{"compound": "ZrHf2Si3N8", "space_group": "P1", "method": "GGA-PBE", "remark": "doubtful: it includes the strain energy of another functional's geometry", "energy of mixing from Hf3Si3N8 and Zr3Si3N8 in the R3 structure [meV/atom]": 0.338}